Computed values

Task: estimate the r²SCAN+rVV10 result for Rb2K3AuP2 [P63/mmc].
Answer: mean Bader basin volume (Rb) 32.5 Å³, mean Bader basin volume (K) 24.0 Å³, mean Bader basin volume (Au) 36.0 Å³ and mean Bader basin volume (P) 45.4 Å³

Q: What does r²SCAN+rVV10 give for C2H3CuN4 [P2_1/c]?
A: The mean Bader basin volume (Cu) is 15.5 Å³, the mean Bader basin volume (C) is 6.1 Å³, the mean Bader basin volume (N) is 12.5 Å³ and the mean Bader basin volume (H) is 4.2 Å³.

Task: estimate the DFT-r2SCAN result for PtSrGe2 [Cmcm].
Answer: mean Bader basin volume (Sr) 18.7 Å³, mean Bader basin volume (Pt) 25.1 Å³ and mean Bader basin volume (Ge) 21.6 Å³

Task: estimate the DFT-r2SCAN result for YRhSi [Pnma].
Answer: mean Bader basin volume (Y) 14.6 Å³, mean Bader basin volume (Rh) 21.6 Å³ and mean Bader basin volume (Si) 17.7 Å³

Task: estimate the r²SCAN+U result for Na6NpO6 [R-3].
Answer: mean Bader basin volume (Na) 8.8 Å³, mean Bader basin volume (Np) 14.2 Å³ and mean Bader basin volume (O) 18.1 Å³

Q: What does DFT-r2SCAN give for Pt5PdLa8 [I-4]?
A: The mean Bader basin volume (La) is 23.4 Å³, the mean Bader basin volume (Pd) is 31.3 Å³ and the mean Bader basin volume (Pt) is 33.1 Å³.

Task: estimate the r²SCAN+rVV10 result for Ba7As4O [C2/m].
Answer: mean Bader basin volume (Ba) 30.9 Å³, mean Bader basin volume (As) 48.6 Å³ and mean Bader basin volume (O) 22.6 Å³

Q: What does DFT-r2SCAN give for La2Ir2Pt2P3 [I-4m2]?
A: The mean Bader basin volume (La) is 19.1 Å³, the mean Bader basin volume (Ir) is 18.3 Å³, the mean Bader basin volume (Pt) is 23.0 Å³ and the mean Bader basin volume (P) is 14.7 Å³.

Q: What does DFT-r2SCAN give for Al4Pd4Ba3 [Immm]?
A: The mean Bader basin volume (Ba) is 24.4 Å³, the mean Bader basin volume (Pd) is 29.1 Å³ and the mean Bader basin volume (Al) is 15.1 Å³.

Task: estimate the DFT-r2SCAN result for Ga2Cu2ZrY [P-6m2].
Answer: mean Bader basin volume (Y) 16.4 Å³, mean Bader basin volume (Zr) 14.5 Å³, mean Bader basin volume (Cu) 17.8 Å³ and mean Bader basin volume (Ga) 20.4 Å³

Task: estimate the DFT-r2SCAN result for Sn4IrRuMg2 [Amm2].
Answer: mean Bader basin volume (Mg) 7.1 Å³, mean Bader basin volume (Ru) 25.4 Å³, mean Bader basin volume (Ir) 28.7 Å³ and mean Bader basin volume (Sn) 23.7 Å³

Q: What does DFT-r2SCAN give for MnGd3B7 [Cmcm]?
A: The mean Bader basin volume (Gd) is 15.7 Å³, the mean Bader basin volume (Mn) is 10.0 Å³ and the mean Bader basin volume (B) is 10.3 Å³.